According to r²SCAN0, Ba2Sr3CaO6 (C2/m) (remark: doubtful: it includes the strain energy of another functional's geometry) has a mixing energy relative to SrCaO2 and BaSrO2 in the P4/mmm structure of 2.286 meV/atom.
According to HSE06, BaCa2O6Sr3 (C2/m, no. 12) (remark: doubtful: it includes the strain energy of another functional's geometry) has a mixing energy relative to SrCaO2 and BaSrO2 in the P4/mmm structure of 3.524 meV/atom.